| crystal | system | method | distance between the palladium and nitrogen atoms [Å] | shortest central atom–ligand distance d(Pd–O) [Å] | longest centre–ligand distance r_max(Pd–O) [Å] | smallest angle subtended at palladium by its nitrogen and oxygen neighbours [°] | maximum bond angle θ(N-Pd-O) [°] | angle subtended at Pd by two O atoms [°] |
|---|---|---|---|---|---|---|---|---|
| gaseous Pd(NH2)(acac) | name: (acetylacetonato)(amido)palladium | ωB97X-D3(BJ) | 1.904 | 1.987 | 2.040 | 99 | 167 | 94 |